DFT results

Task: estimate the r²SCAN+rVV10 result for Mn3AlN in Pm-3m.
Answer: shear modulus 88 GPa and E-modulus 218 GPa

Task: estimate the r2SCAN meta-GGA result for BaAgO2 in Pnma.
Answer: shear modulus 34 GPa and E-modulus 88 GPa